Computed values

Task: estimate the DFT (r2SCAN) result for α-polonium.
Answer: density of states within about 0.4 eV of the Fermi level 0.569 states/eV per atom, shear modulus (Hill average) 10.94 GPa, Young's modulus (Hill average) 30.55 GPa, elastic constant C11 99.14 GPa, elastic constant C12 24.19 GPa and elastic constant C44 3.16 GPa

Q: What does hybrid DFT (HSE06) give for a neutral Cu vacancy in Au2Cu3 in R-3m (35-atom cell, Cu-rich) (remark: doubtful: it includes the strain energy of another functional's geometry)?
A: The formation energy is 0.4 eV.

Q: What does PBEsol+DMFT give for a Ni-on-Nb substitution in 1T-niobium diselenide (25% Ni substitution)?
A: The largest lasting moment of a d shell in the paramagnet is 0.261 μB and the largest instantaneous moment of a d shell is 1.699 μB.

Q: What does DFT (LDA) give for a S-on-N substitution (site 3 of 7) in ScGa3Al3N7 in Cm (1 of 21 replaced) (remark: doubtful: it includes the strain energy of another functional's geometry)?
A: The substitution energy is 2.7 eV.

Task: estimate the r2SCAN+SOC result for Ta2PdC in R-3m.
Answer: density of states within about 0.4 eV of the Fermi level 0.519 states/eV per atom

Task: estimate the WC result for La4YAu5(101) in P4/mmm (14.4 Å thin film).
Answer: work function 2.7 eV

Task: estimate the DFT (r2SCAN) result for MnPdS2(11-20) in R-3m (6.2 Å thin film).
Answer: mean distance to the nearest neighbour 2.291 Å, distance between the film's outermost nuclei 5.151 Å and shortest distance between two atoms 2.256 Å

Task: estimate the DFT (r2SCAN) result for La2NSeF(110) in C2/m (15.1 Å thin film).
Answer: ionization energy 4.4 eV

Task: estimate the hybrid DFT (HSE06) result for the (100) surface of TiRuO3 in P21/m (10.4 Å film).
Answer: mean distance to the nearest neighbour 1.963 Å, distance between the film's outermost nuclei 10.20 Å and shortest distance between two atoms 1.855 Å

Task: estimate the HSE06+D3(BJ) result for Cl substituting for S (site 3 of 3) in W2S3Se in Imm2 (1 in 12).
Answer: computed widest gap near the Fermi level 0.739 eV and computed gap between filled and empty levels 0.000 eV

Task: estimate the DFT (LDA) result for a Sb-on-Mo substitution in AlB2-type molybdenum diboride (1 of 18 replaced).
Answer: density of states within about 0.4 eV of the Fermi level 0.472 states/eV per atom

Task: estimate the PET-OMat-S (machine-learned potential) result for TaNiCu(11-20) in P-6m2 (6.2 Å thin film).
Answer: surface energy 2.3 J/m2

Task: estimate the hybrid DFT (HSE06) result for GaB3P4 in Amm2.
Answer: computed band gap 0.7 eV

Q: What does DFT (LDA) give for HfZr3N2(010) in Amm2 (7.6 Å thin film)?
A: The density of states within about 0.2 eV of the Fermi level is 0.767 states/eV per atom.

Q: What does DFT (LDA) give for SnHgS2 in P-1?
A: The density of states within about 0.2 eV of the Fermi level is 0.378 states/eV per atom.

Q: What does OFR2 give for the (100) surface of LaPd2Ga2 in P4/nmm (4.4 Å film) (remark: doubtful: it includes the strain energy of another functional's geometry)?
A: The surface energy is 1.2 J/m2.

Task: estimate the DFT (PBEsol) result for a neutral missing Zn atom in LaCu2Zn2 in I4/mmm (25-atom supercell).
Answer: density of states within about 0.4 eV of the Fermi level 0.603 states/eV per atom

Task: estimate the DFT (PBEsol) result for Mg2Ga4SnGeN8 in Amm2 (remark: doubtful).
Answer: hole mass (harmonic mean over directions) 1.230 m_e

Q: What does TM give for the (100) surface of InGa2Sn in P4/nmm (4.9 Å film) (remark: doubtful)?
A: The density of states within about 0.2 eV of the Fermi level is 0.563 states/eV per atom.

Q: What does HISS give for PdAgSn4(101) in P4/mmm (3.8 Å thin film) (remark: doubtful)?
A: The work function is 4.4 eV.

Task: estimate the DFT (PBEsol) result for Hf2FeIn(110) in P4/mmm (6.4 Å thin film).
Answer: work function 4.1 eV

Task: estimate the vdW-DF-C09 result for CsRb4Br5(110) in I4/mmm (3.5 Å thin film).
Answer: electron affinity 0.7 eV

Task: estimate the DFT (PBEsol) result for CsRhSe2 in R-3m (remark: doubtful).
Answer: mean electron effective mass 0.27 m_e

Q: What does DFT (PBEsol) give for MgIrZn2 in I-4m2?
A: The density of states within about 0.2 eV of the Fermi level is 0.353 states/eV per atom and the mean Fermi velocity is 6.521 10⁵ m/s.

Q: What does r2SCAN+SOC give for a neutral Ba vacancy (site 2 of 2) in Ba3Zn4Ge2 in C2/m (27-atom cell)?
A: The density of states within about 0.4 eV of the Fermi level is 0.497 states/eV per atom.

Task: estimate the r2SCAN+D3(BJ) result for an Al-on-B substitution in a sheet of AgBSe2 (1 of 8 replaced) (remark: doubtful).
Answer: electron affinity 3.8 eV

Task: estimate the DFT (r2SCAN) result for Pd8CdGa3 in P1.
Answer: volume 15 Å³/atom

Task: estimate the DFT (PBEsol) result for an Au-on-Pt substitution (site 4 of 4) in VPt9Pd2 in P4/mmm (1 of 36 replaced).
Answer: density of states within about 0.4 eV of the Fermi level 1.278 states/eV per atom, spin polarisation near the Fermi level 5.53 % and largest spin moment on one atom 0.458 μB

Q: What does DFT (PBEsol) give for a neutral Al vacancy (site 1 of 2) in TiAl3N4 in I4/mmm (40-atom cell, from the pure elements)?
A: The formation energy is 1.2 eV.

Task: estimate the DFT (r2SCAN) result for Cu substituting for Cr in Cr6AlP in Pm-3 (1 in 24).
Answer: substitution energy 1.5 eV

Q: What does MEAM (force field) give for MnFe3Ni in R3m?
A: The volume is 12 Å³/atom.

Task: estimate the DFT (r2SCAN) result for MoRu2Al in P4/mmm.
Answer: volume 14 Å³/atom